Formula	Space group	System	Method	Density of states N(E) averaged over approximately EF ± 0.4 eV [states/eV per atom]
As3Ca2La4N2	I4/mmm, tetragonal	-	DFT-LDA	0.227
HfIn7Pt12	P3m1, trigonal	two widely spaced dopants	r2SCAN meta-GGA	0.241